Simulation summary

| crystal | space group | functional | mass density [g/cm³] | E_coh per atom [eV atom⁻¹] |
|---|---|---|---|---|
| RbKO | F-43m | r²SCAN+rVV10 | 3.37 | 2.69 |